{"compound": "N on O's site with added H near the interface of amorphous Al2O3 on bixbyite In2O3(001)", "system": "7.2 Å into the bixbyite In2O3 from interface 1", "method": "DFT-HSE06", "remark": "one site in one model; shallow levels aren't counted; the passivant doesn't stay bonded at the defect", "lowest-energy charge state when the Fermi level lies at the valence band edge of bixbyite In₂O₃ [e]": 4, "lowest-energy charge state when the Fermi level lies at the conduction band edge of bixbyite In₂O₃ [e]": 0.00}